DFT (LDA) run on BaSbAs(11-20) (space group P3m1), 14.4 Å film finished: density of states within about 0.2 eV of the Fermi level = 0.445 states/eV per atom
HSE06+D3 run on BiSb5SeTe8 (space group Cm) finished: computed band gap = 0.57 eV
vdW-DF-cx run on WCu4 (space group Pm), neutral Cu antisite on the W site (Cu(W)) (14-fold site), 30-atom cell, Cu-rich (remark: doubtful: it includes the strain energy of another functional's geometry) finished: formation energy = 0.92 eV
hybrid DFT (HSE06) run on Cu2ZnSiS2Te2 (space group Fmm2) finished: volume = 22.3 Å³ per atom
GW (G0W0@r2SCAN) run on KNa2YCl6 (space group R3), Te atom occupying a Cl lattice site (Te(Cl)) (site 1 of 2), 1 in 18 finished: computed gap between filled and empty levels = 3.062 eV
DFT (r2SCAN) run on Sc4ZrPd5 (space group P4/mmm), (110) surface, 9.1 Å film finished: surface energy = 1.26 J/m²
PET-OMAD-S (machine-learned potential) run on PdAu (space group Pmma), neutral Au vacancy, 32-atom cell, Au-rich finished: formation energy = 1.63 eV
hybrid DFT (HSE06) run on InGaS3 (space group P6_1), neutral S vacancy (V(S)) (site 2 of 3), 30-atom cell finished: mean outward shift of the defect site's first shell of neighbours = -0.103 Å, largest shift of a host atom = 0.539 Å